Calculated properties

Q: What does r2SCAN+rVV10 give for a Br atom (in Br4Hf; bonded to Hf, and to 3 W of the surface; one of 2 alike) of reacted HfBr4 (split into Br2Hf (on W) and 2 × Br (on W)) on bare W(110) surface (areal coverage of 0.88 per square nanometer) (remark: other products may be lower)?
A: The d(Br–Hf) is 3.23 Å, the shortest Br–W_surf bond distance is 2.68 Å, the longest Br–W bond length to the surface is 2.78 Å and the height along the surface normal, measured from the adsorbate-free slab's topmost heavy atom is 2.2 Å.